DFT results

At the N12 level, SrCa5O6 (space group C2/m) (-1% biaxial strain in the (001) plane) shows an atomic volume of 13.8 Å3/atom.